Crystal & Method & Remark & Bond dissociation energy at 0 K [eV] \\
\hline
gas-phase dissociation W(CO)4(PMe3) → W(CO)3(PMe3) + CO & B2GP-PLYP-D3(BJ)//ωB97X-D3(BJ) & not checked against measurements & 2.07 \\
the gas-phase dissociation YPhCl2 → YCl2 + Ph & B2GP-PLYP-D3(BJ)//ωB97X-D3(BJ) & not checked against measurements & 3.46 \\